Simulation summary

wurtzite GaN [P63mc], Ca on Ga's site next to interstitial H, charge +1, spin 1/2, about C1 symmetry, nucleus: Ga with 4 N at 1.92 to 1.96 Å, 1.96 Å from the atom with the most spin by PBEsol on HSE06 geometries (remark: the isotropic part lacks core polarization) → ⁶⁹Ga isotropic hyperfine coupling -53.5 MHz, Ga-69 dipolar hyperfine constant A_dip (A∥ = A_iso + 2A_dip) 2.45 MHz
β-gallium(III) oxide, pair made of an interstitial Li atom and substitutional Be on the Ga site, charge +1, spin 1/2, on the Ga site with 4 O at a mean 1.84 Å, about Cs symmetry, nucleus: Ga with 5 O at 1.82 to 1.99 Å and 1 Li at 2.36 Å, 2.35 Å from the atom with the most spin by hybrid DFT (HSE06) (remark: the isotropic part lacks core polarization) → ⁶⁹Ga isotropic hyperfine coupling -89.6 MHz, Ga-69 dipolar hyperfine constant A_dip (A∥ = A_iso + 2A_dip) 2.30 MHz